Computed values

Pca2₁ HfO₂ with Ca on 6.25% and Nb on 12.5% of the cation sites, fully relaxed, one Hf₂₆Nb₄Ca₂O₆₄ SQS, lowest unconstrained polarization switching pathway found for 32 f.u. by LDA (remark: not checked against measurements) -> polarisation switching barrier 42.4 meV per formula unit
regular C-C bond with added H and OH near the interface of SiO2 on the polar faces of 4H-SiC (model 4), 1.1 Å deep in 4H-SiC, interface 1, Si-face (0001) 4H-SiC/SiO₂ by HSE06 (remark: one site in one model; a lower structure may be missing; the defect moves or rebonds away from this site; a nearby site is lower; a lower state of another sort isn't counted; its depth differs with its charge; this method missed its lab check) -> ε(+2/+1) − E_VBM, 4H-SiC 0.93 eV
surface reaction MoOF₄_ads → MoF₄_ads + O_ads on Mo(110) with 10.7 × 10¹⁴ cm⁻² of preadsorbed Si, slab cell with a surface area of 1.12 nm² by harmonic transition-state theory on rev-vdW-DF2 (remark: this method missed its lab check on clean surfaces' barriers; the path may rise further; only an estimate, as no saddle converged; may be too fast, as any rise to the separated fragments isn't counted; further bonds break past the saddle) -> log10(kf/s⁻¹) at 200 °C 9.2, log10(kf/s⁻¹) at 300 °C 9.7, log10(kf/s⁻¹) at 400 °C 10.0, log10 of the probability of reaction per surface impingement from the gas at 300 °C -0.1
first transition state in the aqueous cleavage of the Si-H bond of SiH3-H by OH⁻ with N(CH3)4⁺, 3 further explicit waters, etchant at 1 mol/L, its parts already together, associative path; at this point: Si-O forms by B3LYP-D4/C-PCM -> Si–H(leaving group) distance 1.481 angstrom, unsigned wavenumber of the imaginary mode 76 cm⁻¹, length of the partially formed Si-O bond 2.527 angstrom, forming bond–leaving group bond angle 78 degrees
silicon, bismuth–zinc defect pair (Bi_Si–Zn_Si), charge 0, spin 1/2, about Cs symmetry, nucleus: Si with 3 Si at 2.33 to 2.35 Å and 1 Bi at 2.63 Å, 6.25 Å from the atom with the most spin by r2SCAN on HSE06 geometries (remark: probably depends on the cell's size; the isotropic part lacks core polarization) -> isotropic hyperfine interaction with the ²⁹Si nucleus -4.52 MHz, axial spin-dipolar term b of the ²⁹Si A-tensor (A∥ = a_iso + 2b) -3.27 MHz
In-Ga-Zn oxide (amorphous, 1:4:1 metal atomic ratio), O atom (bonded to 1 In and 2 Ga; 2.91 Å from the defect) at an O vacancy (charge 0; the missing O was bonded to 1 In, 2 Ga and 1 Zn; nearest metals Ga at 1.5 Å, Zn at 1.8 Å, In at 2.3 Å, Ga at 2.8 Å and Zn at 3.1 Å) by r2SCAN (remark: not checked against measurements; a learned potential made the glass; with the core hole its sign may differ) -> initial-state O 1s core-level binding energy shift relative to the O average in the defect-free film 0.28 eV, change in the atom's initial-state O 1s binding energy on introducing the defect 0.36 eV
a shorted capacitor of monoclinic (P21/c) ZrO2 (001) between Ni(001) electrodes, 8 cation planes thick, clamped to the polar phase's lattice, twofold axis a along the polar phase's long axis, fcc Ni strained to fit the film, abrupt single-domain model by PBEsol with a finer k-mesh on r2SCAN+rVV10 geometries (remark: the same calculation in HSE06 missed its lab check) -> conduction band offset from the electrode Fermi level, mean of both interfaces 0.95 eV, mean Schottky barrier for holes at the two interfaces 2.70 eV
alpha-quartz silicon dioxide, aluminum–sodium defect pair (Al_Si–Naᵢ), global-minimum configuration found for each charge state by r2SCAN (remark: not checked against measurements) -> Ω_rel at q = 0 25.3 Å3, dE_f/dε for biaxial strain in the (001) plane, tension positive, q = 0 -135 meV/%, strain sensitivity of the defect formation energy under [100] uniaxial tensile stress, signed minimum over orientations (q = 0) -84 meV/%, maximum ∂E_form/∂ε over orientations, uniaxial tension along [100] with lateral relaxation, charge state 0 -36 meV/%
As₂Se₃ (amorphous), one NH3 molecule, at the minimum-energy site of one simulation cell, centre 1.93 Å from the closest atom of the guest-free glass, closest contact N···As = 2.05 Å by PBE0-D3(BJ) on r2SCAN+rVV10 geometries (remark: not checked against measurements; a learned potential made the glass; bonds of the glass change) -> solution energy E_sol (gas-phase reference, negative = bound) -0.82 eV
hexagonal lanthanum(III) oxide (P3̄m1, #164), fluorine–silicon defect pair (F_O–Si_La), charge +1, spin 1/2, on the O site with 6 La at a mean 2.73 Å, about C1 symmetry, nucleus: La with 7 O at 2.33 to 2.77 Å, 6.69 Å from the atom with the most spin by DD-PBE0 on HSE06 geometries (remark: hardly checked against measurements for such a metal; this charge is never the stable one; the cell is far too small for this state; the orbital term is left out, and may be large; the isotropic part lacks core polarization) -> ¹³⁹La Fermi contact hyperfine coupling 24.8 MHz, lanthanum-139 axial hyperfine parameter b (with A∥ = a + 2b) -0.39 MHz
near-interface Ge vacancy in GeO₂/Ge(001), 0.9 Å into the Ge from interface 1, at a site bonded to 2 Ge + 2 O by HSE06 (remark: one site in one model; this method missed its lab check) -> one third of the trace of the 73Ge hyperfine tensor A, atom with the most spin, charge state -3 -126.9 MHz
In-Ga-Zn oxide (amorphous, 1:2:1 metal atomic ratio), O atom (bonded to 1 In, 1 Ga and 1 Zn; 1.65 Å from the defect) at interstitial H (charge +1; as a hydroxyl; nearest metals Ga at 2.4 Å, Ga at 2.4 Å, Zn at 2.6 Å, Zn at 2.7 Å and In at 2.8 Å) by r2SCAN (remark: such values missed their lab check; a learned potential made the glass) -> nuclear quadrupole coupling constant C_Q of ¹⁷O 3.56 MHz, EFG asymmetry parameter η 0.17
zinc(II) selenide, carbon incorporated on the selenium sublattice (C_Se), q = -2, n_def = 1 × 10²⁰ cm⁻³, no scattering by free carriers by PBEsol (partly with r2SCAN force constants) + T-matrix and Boltzmann transport (remark: the same calculation in r2SCAN missed its lab check on dopants that give free carriers; the defect's scattering is probably a little low) -> lattice thermal conductivity κL at 200 K 21.4 W/m·K, lattice thermal conductivity κL at 400 K 10.8 W/m·K, lattice thermal conductivity κL at 600 K 6.91 W/m·K
bare Rh(111), ordered monolayer of the phosphonic acid C11H25O4P (R-PO(OH)2 → RPO3H* + ½ H2, R = 11-hydroxyundecyl), 4.02 molecules per nm², 1 per cell by optB88-vdW on rev-vdW-DF2 geometries (remark: this kind of calculation missed its lab check; such changes were mostly too negative; noisy by about 0.05 eV) -> WF shift vs. uncoated substrate -1.60 eV
an O vacancy near the interface of Al2O3 on Si(001), 0.5 Å into the amorphous Al2O3 from interface 2, the lower (001) face of Si against Al2O3, at a site bonded to 1 Al + 1 Si by HSE06 (remark: one site in one model) -> net magnetic moment (spin only) in charge state +1 1 Bohr magnetons, minimum Si-Al distance across the vacancy (q = +1) 4.53 angstrom, largest Hirshfeld atomic magnetic moment, on Si, in charge state +1 0.57 Bohr magnetons
rhombohedral perovskite lanthanum aluminum oxide, chromium incorporated on the aluminum sublattice (Cr_Al), spin magnetic moments of 1 and 2 μB in charge states +2 and +1, respectively by r2SCAN (remark: this method missed its lab check) -> (2+/+) level relative to the valence band maximum 0.28 eV, (2+/+) level's depth below the conduction band minimum 4.11 eV
tetragonal iridium dioxide (P4₂/mnm, #136), Ag impurity, element-rich limits at μi = μi(pure element) or where a vacancy formation energy reaches zero, other compounds neglected by PBEsol on r2SCAN geometries (remark: the same calculation in r2SCAN missed its lab check; this route is in doubt) -> Ir-rich equilibrium activation enthalpy of diffusion via V_Ir, with its most stable site as the zero of energy 7.49 eV, equilibrium Ea for Ir-vacancy-assisted diffusion from the ground-state site, O-rich 4.83 eV
bare Au(111), ordered monolayer of the phosphonic acid C11H25O3P (R-PO(OH)2 → RPO3H* + ½ H2, R = undecyl), 3.43 molecules per nm², 1 per cell by optB88-vdW on rev-vdW-DF2 geometries (remark: not checked against measurements; without the herringbone reconstruction) -> reaction energy per molecule relative to the uncoated surface and gas-phase molecules (negative = favorable) -1.69 eV
clean (1̄11) face of ZrO₂ in the monoclinic phase, surface Zr atom (bonded to 7 O, and to O of the adsorbate; 1.5 Å below the adsorbate-free surface's top heavy atom) beside intact adsorbed O3, θ = 0.75 nm⁻² by HSE06 ΔSCF on r2SCAN+rVV10 geometries (remark: its lab check passed, but had no case like this; its calibration, in a metal, may not carry over; less sure for a transition metal in a compound) -> Zr 3d5/2 binding energy (referenced to the vacuum level of the adsorbate-free surface, calibrated to one measured line) 186.80 eV
Ga dangling bond back-bonded to three N atoms near the interface of SiO₂ on the polar faces of Al₀.₂₅Ga₀.₇₅N, 0.6 Å into the Al0.25Ga0.75N from interface 1, the metal face, (0001), of Al0.25Ga0.75N against SiO2, total charge 0, reaction: among the atoms of Ga-H + HCl, a step that breaks Ga-O, Ga-H and Cl-H and forms Al-Cl and H-H by HISS (remark: one path at one site in one model; an end point may not be fully relaxed; may include a change elsewhere in the stack; not checked against measurements) -> E_rel of the initial state (ref. charge-neutral passivated site alone and free HCl) 0.84 eV
In-Ga-Zn oxide (amorphous, 2:1:2 metal atomic ratio), O atom (bonded to 3 In and 1 Ga; 3.12 Å from the defect) at an O vacancy holding one H (charge -1; as H on metal; the missing O was bonded to 3 In and 1 Ga; nearest metals Ga at 1.8 Å, In at 2.2 Å, In at 2.4 Å, In at 2.5 Å and Ga at 3.4 Å) by LAK on r2SCAN geometries (remark: such values missed their lab check; a learned potential made the glass; it may ionize in a larger cell; metals trap two of the electrons, and in HSE06 such forms are almost never as stable as charge +1) -> nuclear quadrupole coupling constant C_Q of ¹⁷O -1.97 MHz
SiO2 on Si3N4, N dangling bond (backed by two Si) with Se in place of the N (charge -2; 3.7 Å into the amorphous Si3N4 from the interface; nearest its centre are Se at 0.0 Å, Si at 2.4 Å and Si at 2.4 Å) in a stack by PBEsol on HSE06 geometries (remark: atoms' shifts narrowly missed their lab check; one small model of the interface; atoms move off their sites) -> initial-state Si 2p core-electron binding energy shift (ΔCEBE) induced by the defect on one atom lying 2.4 Å from its centre, the lower in value of 2 classes at that radius -1.44 eV, defect-induced Si 2p BE shift without final-state effects (one atom 2.4 Å from the defect center, higher signed value of the 2 site types there) -1.34 eV, initial-state Si 2p XPS shift produced by the defect at a single atomic site 2.5 Å from its center -0.41 eV, initial-state N 1s core-electron binding energy shift (ΔCEBE) induced by the defect on one atom lying 2.7 Å from its centre, the lower in value of 2 classes at that radius -2.56 eV, defect-induced N 1s BE shift without final-state effects (one atom 2.7 Å from the defect center, higher signed value of the 2 site types there) -1.44 eV, initial-state N 1s XPS shift produced by the defect at a single atomic site 2.9 Å from its center -1.79 eV
4H-silicon carbide, silicon–titanium defect pair (Si_C–Ti_Si), 4H polytype, charge -1, spin 1/2, on the quasi-cubic site of C and the quasi-cubic site of Si, about Cs symmetry, nucleus: Si with 4 C at 1.83 to 1.95 Å and 1 Ti at 2.64 Å, 2.64 Å from the atom with the most spin, mean of 2 alike by DD-PBE0 on HSE06 geometries -> atomic spin population (Voronoi partitioning) 0.034 electrons
reaction Ru(dmpd)2* + O* → Ru(dmpd)* + CH3C(CH2)CHC(CH2)(CH3)O* on Ru(10-15) precovered with 5.9 O per nm², 1.69 nm² cell, dmpd: 2,4-dimethylpentadienyl by harmonic transition-state theory on rev-vdW-DF2 (remark: this method missed its lab check on clean surfaces' barriers; the layer rearranges into a higher form than its reference, and a lower one may exist; the search may have missed a lower arrangement of the layer; DFT didn't follow the whole path; may be too fast, as any rise to the separated fragments isn't counted) -> log10 of the site-normalized forward rate constant in s⁻¹ at unit coverages, 200 °C -1.9, log10 of the site-normalized forward rate constant in s⁻¹ at unit coverages, 300 °C 1.0, log10 of the site-normalized forward rate constant in s⁻¹ at unit coverages, 400 °C 3.1